compound; symmetry; functional; incompressibility [GPa]
Cs2KInBr4; No. 139; HSE; 13
ZrV3Mo2N6; No. 156; GGA-PBEsol; 333
Zr2ZnC; No. 63; PET-OMAD-S (machine-learned potential); 125
Ti2MoFe; No. 123; EAM (force field); 150
Zr2Ti4NbN7; No. 71; SevenNet-l3i5 (machine-learned potential); 280
BiAl3O6; No. 5; GGA-PBEsol; 71
PtAlIn3Ga; No. 24; GGA-PBEsol; 74
NbMo2Al8; No. 12; SevenNet-0 (machine-learned potential); 150